## BaMgPbAs2 in R-3m
rev-vdW-DF2 results
calculated band gap: 0.0 eV

## Sr7Cu16PdO24 in Pmm2
r2SCAN+U results
calculated band gap: 0.9 eV

## SrPtGe2Si2O10 in P-421c
PBE0 results
calculated band gap: 4.8 eV

## KY2SbTe2 in P-3m1
hybrid DFT (HSE06) results
calculated band gap: 0.8 eV